Calculated properties

- GeNb2O6 [Cc], Ga on the Ge site: r2SCAN with HSE06 band edges donor level (0/+) above Ev 1.56 eV, donor level (0/+) below Ec 1.13 eV, acceptor level (-/0) above Ev 1.80 eV, acceptor level (-/0) below Ec 0.89 eV
- BiAsO4 [P21/c], (001) surface, ending in O over 2 O: DFT (r2SCAN) outward relaxation of surface O atoms relative to the slab center 0.00 Å
- β-Ga2O3 [C2/m], Al on Ga's site next to interstitial Ga: PBE0 E_bind (Al_{Ga}[0] + Ga_{i}[3+] -> (Al_{Ga}–Ga_{i})[3+], positive = bound) 0.10 eV, E_bind (Al_{Ga}[0] + Ga_{i}[+] -> (Al_{Ga}–Ga_{i})[+], positive = bound) -0.03 eV
- ZrGeO4 [I41/a], Zr migration by the interstitial mechanism, charge: 4, path: the easiest: r2SCAN on a learned potential's paths activation barrier for hopping 3.22 eV
- calcium magnesium tungstate(1 0 -1) surface [P21/c], outermost layer O, subsurface O, from the bulk band edges: DFT (r2SCAN) electron affinity χ 3.4 eV
- O3PdSr2(1 1 0) surface [Immm], outermost layer Sr2PdO2, subsurface O, from the bulk band edges: DFT (r2SCAN) electron affinity χ 2.8 eV
- Te3SeO8 [P-1], S on O's site, site 2i at 0.32 0.36 0.07: r2SCAN+rVV10 with HSE06 band edges (remark: further charges may be stable) no. of unpaired e⁻ (charge +4) 0.00, no. of unpaired e⁻ (charge +3) 1, no. of unpaired e⁻ (charge 0) 0.00, no. of unpaired e⁻ (charge -2) 0.00, no. of unpaired e⁻ (charge -4) 0.00
- moganite (SiO2) [C2/c], B on Si's site, site 8f at 0.17 0.25 0.15, in the growth that favours it most: r2SCAN with HSE06 band edges (remark: further charges may be stable) energy of defect formation with the Fermi level at the gap centre 0.71 eV